Computed values

Q: What does r2SCAN+rVV10 give for a surface Ga atom (bonded to 5 O, and to Cl of the adsorbate; 1.7 Å below the adsorbate-free surface's top heavy atom) beside reacted HCl (split into Cl (on Ga) and H (on O)) on hydroxyl-covered β-Ga2O3(010) slab with 5.8 terminal and 5.8 bridging OH per nm² of surface (at a coverage of 0.73/nm²) (remark: other products may be lower)?
A: The min. Ga-O bond distance is 1.91 Å, the distance from Ga to its farthest bonded O neighbor is 2.12 Å and the Ga–Cl bond length to the adsorbate is 2.45 Å.